First-principles data

amorphous In-Ga-Zn-O (In:Ga:Zn = 3:2:1), O atom (of those within 4 Å) whose 1s level changes most at an O vacancy (charge +2) | LAK with a full core hole on r²SCAN geometries (remark: such values missed their lab check; a learned potential made the glass; some sites aren't minima in HSE06; some sites include a lasting rearrangement of the glass) | O K-edge NEXAFS centroid position (528 to 548 eV, broadened by 1 eV, energy axis calibrated on the experimental ZnO peak, mean of 36 absorbing sites): 538.38 eV | centre of gravity of the oxygen K-edge X-ray absorption from 528 to 548 eV, with 1 eV broadening and the energy scale set by the measured ZnO peak, smallest of 36 site values: 538.05 eV | centre of gravity of the oxygen K-edge X-ray absorption from 528 to 548 eV, with 1 eV broadening and the energy scale set by the measured ZnO peak, largest of 36 site values: 538.84 eV | site-to-site variation (1σ) in the O K-edge XAS centroid energy across 36 sites: 0.23 eV | centroid of the O K-edge X-ray absorption spectrum from 528 to 548 eV, broadened by 1 eV, aligned to the experimental peak of ZnO and averaged over the 4 O sites coordinated by 2 In and 1 Ga: 538.29 eV | normalized first moment of the O K-edge absorption spectrum over 528–548 eV (1 eV broadening, calibrated to the measured ZnO peak, 5-site average for O bound to 2 In, 1 Ga and 1 Zn): 538.35 eV